Computed values

Calculations on CsGeFI2 in Pm with PET-MAD-S 1.6 (machine-learned potential) yield a lowest optical phonon at the zone centre (negative if imaginary) of 15.85 cm⁻¹.
Calculations on Pb6Se5Te in P-6m2 with r2SCAN yield a mean electron mass of 0.25 electron masses.
Calculations on WPt3Si4 in Pm with PET-OMAD-S (machine-learned potential) (remark: without LO-TO splitting) yield a top optical phonon of 411 cm⁻¹.
Calculations on W3MoSe2Te6 in Pm with r2SCAN (remark: doubtful: it includes the strain energy of another functional's geometry) yield an energy of formation of -0.26 eV per atom.
With r2SCAN, we obtain for La2Si2O7 in P21/m (+0.5% biaxial strain in the (001) plane) a lowest optical phonon at the zone centre (negative if imaginary) of 56.97 cm⁻¹, a mean electronic relative permittivity of 3.139 and a long-wavelength refractive index (mean over directions) of 1.772. Experiment gives unstrained La2Si2O7 (phase not stated) a refractive index of 1.762 (at 589 nm, greatest principal value).
Calculations on WMoS4 in P-6m2 (+4.5% biaxial strain parallel to (0001)) with PBE+D3(BJ) yield an energy relative to the unstrained cell of 58.06 meV/atom and a mean in-plane stress, positive in tension of 11.24 GPa.
With PBEsol, we obtain for SmRuSi in P4/nmm (+2.4% biaxial strain in (001), no Poisson relaxation) a mean distance to the nearest neighbour of 2.639 Å, a shortest distance from Ru to its first shell of neighbours of 2.428 Å and a longest distance from Ru to its first shell of neighbours of 2.428 Å.
With PBE, we obtain for RbAu3O2 in P-3m1 a theoretical band gap of 1.82 eV.